{"compound": "Ir(hfac) adsorbed on Ir(100)", "system": "hfac: hexafluoroacetylacetonate", "method": "rev-vdW-DF2", "maximum C-F bond length within the adsorbate [angstrom]": 1.36}